1. (100) Lu2Ni2In surface (No. 127), 10.8 Å thick: DFT-PBEsol work function φ 3.27 eV
2. FeCo2Ni2 (No. 107): DFT-PBEsol electronic DOS in a window of about ±0.4 eV centered on the Fermi energy 1.143 states/eV per atom, spin polarization around the Fermi energy -40.66 %, highest spin magnetic moment among all atomic sites 2.515 Bohr magnetons
3. (0001) HfSi2 surface (No. 180), 11.3 Å thick: DFT-r2SCAN surface formation energy 1.86 J/m²
4. (101) Nb4VGa3 surface (No. 140), 11.1 Å thick: HISS computed bandgap 0.00 eV
5. MnAuO3 (No. 2): GW (G₀W₀@r²SCAN) (remark: not the ground state) computed largest E_g near the Fermi energy 1.534 eV, computed energy separation between the highest filled and lowest empty states 1.534 eV
6. Bi2TeSeS (C2/m): DFT-r2SCAN directionally averaged hole effective mass (harmonic mean) 0.317 m₀
7. Sc2Pt4AlSi3 (P-4m2), neutral Sc interstitial, 40-atom cell: DFT-r2SCAN maximum atomic displacement in the host lattice 1.720 angstrom
8. In2Se (No. 63): DFT-PBEsol V/N 25.9 A^3/atom
9. GaAlAs2 (No. 156), Pb_Ga (site 1 of 3), 1 in every 12 substituted: DFT-HSE06 computed energy separation between the highest filled and lowest empty states 0.000 eV
10. LiMnO4 (No. 63): DFT-HSE06 computed largest E_g near the Fermi energy 2.636 eV, computed energy separation between the highest filled and lowest empty states 2.636 eV
11. Na2FeGeS4 (No. 82), neutral Na_i, simulation box of 32 atoms: DFT-HSE06 (remark: doubtful) computed largest E_g near the Fermi energy 0.923 eV, computed energy separation between the highest filled and lowest empty states 0.923 eV
12. Ru3PtGa4 (R-3m): DFT-r2SCAN a 4.256 angstrom, lattice parameter c 20.93 angstrom
13. (110) Ba4Mg5La surface (No. 123), 8.9 Å thick: SOGGA electronic DOS in a window of about ±0.2 eV centered on the Fermi energy 1.306 states/eV per atom
14. Ti5C4N (Immm): DFT-PBEsol formation energy from the elements -1.13 eV per atom
15. TaNb2W4Mo (No. 47), neutral W_Nb, simulation box of 32 atoms: DFT-r2SCAN electronic DOS in a window of about ±0.4 eV centered on the Fermi energy 0.477 states/eV per atom
16. Li5GaS4 (No. 11), I_S (site 1 of 3), 1 in every 16 substituted: optB88-vdW total magnetization of the cell 0.999 Bohr magnetons, highest spin magnetic moment among all atomic sites 0.270 Bohr magnetons
17. Ag3PSe4 (Pmn21): DFT-HSE06 formation energy from the elements -0.20 eV per atom
18. (110) TiPd2Zn3 surface (No. 99), 9.0 Å thick: DFT-HSE06 spin polarization around the Fermi energy 3.43 %, highest spin magnetic moment among all atomic sites 1.234 Bohr magnetons
19. Mn5Si3-type Y5Si3, Sb_Si, 1 in every 12 substituted: DFT-r2SCAN electronic DOS in a window of about ±0.4 eV centered on the Fermi energy 0.576 states/eV per atom
20. In4SeS7 (No. 8): HSE06+D3(BJ) computed bandgap 1.38 eV
21. Mg2Zn2S3Se (No. 38): DFT-PBEsol ε(0) 8.1
22. (001) CaZnP surface (No. 12), 12.5 Å thick: DFT-r2SCAN ionisation energy 3.01 eV
23. KHS (No. 160): DFT-HSE06 computed largest E_g near the Fermi energy 4.505 eV, computed energy separation between the highest filled and lowest empty states 4.505 eV
24. MgZn4S3Te2 (No. 160): OFR2 average electron effective mass 0.16 m₀